Calculated properties

Task: estimate the rev-vdW-DF2 result for At2 Cd1 (I-42d).
Answer: m_e* 0.18 m_0

Task: estimate the optB88-vdW result for ordered Sn0.1Ge0.3Si0.6 (I-4m2).
Answer: m_e* 0.28 m_0